Computed values

With r2SCAN, we obtain for a neutral As-site vacancy (VAs) in SrBe2PAs (I4mm, #107) (25-atom cell, from the pure elements) a defect formation energy of 3.28 eV.
With r2SCAN+D3(BJ), we obtain for a neutral Zn antisite on the Mg site (ZnMg) (site 1 of 2) in MgZnSiO4 (C2/m, #12) (28-atom cell, from the pure elements) a defect formation energy of 3.15 eV.
Calculations on a neutral As vacancy (site 2 of 2) in Ga3NAs2 (C2221) (24-atom cell, from the pure elements) with PBEsol (remark: doubtful: it relaxed to a cell whose proportions differ from the given one's by over 8%) yield a defect formation energy of 2.27 eV.
With HSE06, we obtain for a neutral Ge-site vacancy (VGe) (next to 2 Si and 2 Sn) in ordered Sn0.25Si0.25Ge0.5 (Pm, #6) (32-atom cell, from the pure elements) (remark: doubtful: it includes the strain energy of another functional's geometry) a defect formation energy of 2.34 eV.
Calculations on neutral F at an interstitial site (F_i) in Rb4MoS4 (P-43m, #215) (36-atom cell, from the pure elements) with PBEsol yield a defect formation energy of -4.41 eV.
With PBEsol, we obtain for a neutral Cu vacancy (next to 2 Cu and 10 Pd) in Pd7Cu3 (C2/m) (30-atom cell, Pd-rich) a defect formation energy of 1.39 eV.
With r2SCAN+SOC, we obtain for a neutral Ta-on-Rh antisite in Ta3V3Rh2 (R32) (32-atom cell, from the pure elements) a defect formation energy of 1.73 eV.
Calculations on a neutral Sc-site vacancy (VSc) (next to 2 Ag and 6 Al) in Sc4AgAl3 (Pmmm, #47) (32-atom cell, from the pure elements) with MACE-MPA-0 (machine-learned potential) yield a defect formation energy of 1.63 eV.
Calculations on neutral C at an interstitial site (C_i) in BaPdP (P2_13, #198) (24-atom cell, from the pure elements) with r2SCAN+SOC (remark: doubtful: it includes the strain energy of another functional's geometry) yield a defect formation energy of 2.58 eV.
Calculations on a neutral Mn-site vacancy (VMn) in Fr2MnCl4 (I4/mmm, #139) (28-atom cell, from the pure elements) with HSE06 yield a defect formation energy of 4.98 eV.
With r2SCAN+SOC, we obtain for a neutral Mo vacancy (site 1 of 2) in Mo2Ir5Pt (Amm2) (32-atom cell, from the pure elements) a defect formation energy of 1.88 eV.
Calculations on a neutral Zr-site vacancy (VZr) (site 1 of 2) in Zr3Pt4Sb4 (I-42m, #121) (33-atom cell, from the pure elements) with PET-OMat-S (machine-learned potential) yield a defect formation energy of 3.33 eV.